Computed values

LAK on r2SCAN geometries predicts that an O atom (bonded to 1 In, 1 Ga and 1 Zn; 3.18 Å from the defect) at an O vacancy (charge 0; the missing O was bonded to 3 In and 1 Zn; nearest metals In at 1.3 Å, In at 2.1 Å, Zn at 2.2 Å, In at 2.9 Å and Ga at 3.0 Å) in glassy InGaZnO4 (remark: such values missed their lab check; a learned potential made the glass) has a C_Q (e²qQ/h) of ¹⁷O of 4.43 MHz.